First-principles data

| formula | space group | system | functional | result |
|---|---|---|---|---|
| OsZnLi2O6 | R3 | - | r²SCAN+rVV10 | G 52 GPa; modulus of elasticity 135 GPa |
| TiZr2C3 (10-1) surface | C2/m | - | DFT (r2SCAN) | surface energy γ 1.7 J/m² |
| Sc2Te3 | C2/c | - | DFT (r2SCAN) | magnetization M 0.0 Bohr magnetons per atom |
| Ga2S3 | Imm2 | - | DFT (r2SCAN) | hydrogenic acceptor ionization energy E_A 336.6 meV; effective acceptor Bohr radius a_A 2.5 Å; hydrogenic donor binding energy 51.5 meV; effective Bohr radius of a hydrogenic donor 15.8 Å; static dielectric constant for point-charge screening 8.9 |
| PCl3 | Pnma | - | r²SCAN+rVV10 | self-trapping energy E_ST of a hole 0.46 eV; hole polaron level above the VBM 1.44 eV |
| Al2Ag2Te3Se | C2 | - | r²SCAN+rVV10 | bulk elastic modulus 52 GPa |
| Hg2TeSe | Pmn2_1 | - | r²SCAN+rVV10 | enthalpy of formation -0.1 eV per atom |
| Mg8YSr2NaN8 | C2/m | - | DFT (r2SCAN) | enthalpy of formation -0.9 eV per atom |
| BiPd (21-30) surface | P6_3/mmc | - | r²SCAN+rVV10 | surface energy γ 1.0 J/m² |
| LaCa3N3 (10-10) surface | P6_3/mmc | - | DFT (r2SCAN) | surface energy γ 0.9 J/m² |
| Ti2GaLiN4 | I-4 | Al atom occupying a Ti lattice site (Al_Ti) | r²SCAN, against HSE06's band edges | donor ionization energy 2.26 eV; acceptor ionisation energy (E_A − E_V) 0.99 eV; deepest defect transition level, from the nearer of the VBM and CBM 0.99 eV |
| Mo3W10NbAs | P4/nmm | - | DFT (r2SCAN) | magnetization M 0.0 Bohr magnetons per atom |